Calculations on tetragonal Au2 Ge4 Hf1 Zr1 [#99] with DFT-r2SCAN yield a closest Au–Au contact distance of 2.76 Å, a nearest-neighbour bond length d(Au–Ge) of 2.76 Å, a closest Ge–Ge contact distance of 2.76 Å, a nearest-neighbour bond length d(Hf–Ge) of 2.82 Å and a nearest-neighbour bond length d(Zr–Ge) of 2.83 Å. Calculations on monoclinic Ag3 Rb1 Te2 [#12] with r2SCAN+rVV10 yield a nearest-neighbour bond length d(Ag–Te) of 2.74 Å and a nearest-neighbour bond length d(Rb–Te) of 3.67 Å. With r2SCAN+rVV10, we obtain for triclinic C14H10Cl2N2O [#2] a nearest-neighbour bond length d(H–N) of 1.01 Å, a nearest-neighbour bond length d(C–H) of 1.08 Å, a nearest-neighbour bond length d(C–O) of 1.24 Å, a nearest-neighbour bond length d(C–N) of 1.27 Å, a closest C–C contact distance of 1.38 Å and a nearest-neighbour bond length d(C–Cl) of 1.73 Å. Calculations on tetragonal Nb2 O7 Rb2 Yb1 [#139] with DFT-r2SCAN yield a nearest-neighbour bond length d(Nb–O) of 1.85 Å, a nearest-neighbour bond length d(Yb–O) of 2.68 Å and a nearest-neighbour bond length d(Rb–O) of 2.85 Å. With r2SCAN+rVV10, we obtain for RbK2HfI8 [P2/m] a nearest-neighbour bond length d(Hf–I) of 2.83 Å, a closest I–I contact distance of 3.34 Å, a nearest-neighbour bond length d(K–I) of 3.36 Å and a nearest-neighbour bond length d(Rb–I) of 3.83 Å. With DFT-r2SCAN, we obtain for MgRh2Cu [P4/mmm] a nearest-neighbour bond length d(Mg–Rh) of 2.60 Å and a nearest-neighbour bond length d(Rh–Cu) of 2.60 Å. Calculations on monoclinic F5 Li2 Nb1 O1 [#5] with DFT-r2SCAN yield a nearest-neighbour bond length d(Nb–O) of 1.76 Å and a nearest-neighbour bond length d(Li–F) of 1.85 Å. With DFT-r2SCAN, we obtain for hexagonal Ni6 Sn1 Zn1 [#187] a closest Ni–Ni contact distance of 2.44 Å, a nearest-neighbour bond length d(Ni–Zn) of 2.55 Å and a nearest-neighbour bond length d(Ni–Sn) of 2.58 Å.